Simulation summary

We ran SevenNet-0 (machine-learned potential) on Sr2MgTe3 (space group P-3m1) (P3m1 order with 17% unlike pairs) and found that its energy difference ΔE with respect to the P-3m1 arrangement having 33% dissimilar-atom pairs is 4.755 meV per atom.
We ran r2SCAN meta-GGA on Sn<sub>3</sub>SeTe<sub>2</sub> (space group No. 164) (P-3m1 ordering, 17% unlike pairs) and found that its energy difference ΔE with respect to the P-3m1 arrangement having 33% dissimilar-atom pairs is 0.559 meV per atom.